With ωB97X, we obtain for AgAuCl6 in P312 (remark: doubtful) a theoretical energy gap of 5.59 eV.
With GFN1-xTB (tight binding), we obtain for B4InN2P3 in R3m a theoretical energy gap of 0.00 eV.
Calculations on C12H4I4O2S4 in P-1 (-0.5% biaxial strain in the (100) plane) with r2SCAN+rVV10 yield a theoretical energy gap of 0.00 eV.
With rVV10, we obtain for C14H24CoN2O15As4 in C2/c (on the lattice of C14H24CoN2O15P4) a theoretical energy gap of 0.78 eV.